Formula	Space group	Functional	E_f [eV per atom]
PbZn3O4	P-4m2, No. 115	MACE-MPA-0 (machine-learned potential)	-1.37